Computed values

optB88-vdW run on rhombohedral ordered Sn0.25Si0.75 (space group R3m) finished: calculated energy gap = 0.23 eV
r2SCAN+D3(BJ) run on orthorhombic In2Te3 (space group Imm2) finished: calculated energy gap = 0.50 eV [experimental value: In2Te3 (F-43m): band gap 1.0 eV (298 K)]
DFT-PBE run on monoclinic Cd4P6ICl (space group C2) finished: calculated energy gap = 1.09 eV
DFT (LDA) run on tetragonal Ge2SiN4 (space group I-42d), (100) biaxial strain, ε∥ = -2.25%, ε⊥ = 0 finished: calculated energy gap = 3.11 eV
DFT-PBE run on RbO4I (space group I41/a) finished: calculated energy gap = 2.46 eV
WC run on CdHg3Te4 (space group P-4m2) finished: calculated energy gap = 0.00 eV
DFT-PBE run on monoclinic In3AuSn (space group Cm), under uniaxial strain of -1% in the [010] direction finished: calculated energy gap = 0.00 eV
DFT-HSE06 run on trigonal CaSc2Si2O8 (space group P-3c1), -0.8% (0001) biaxial strain finished: calculated energy gap = 6.37 eV